DFT results

## Ba2Zn intermetallic (space group I4/mmm), (001) surface plane
DFT-r2SCAN results
adsorption energy of N by the try's functional: -0.47 eV